Formula & Space group & Case & Method & Remark & Formation energy with Fermi level in mid gap [eV] & Most stable charge with Fermi level in mid gap [e] \\
\hline
3C-SiC & F-43m & Zr on Si's site, with the pure elements as reservoirs & r²SCAN with HSE06 band edges & not checked against measurements & 2.10 & 0.00 \\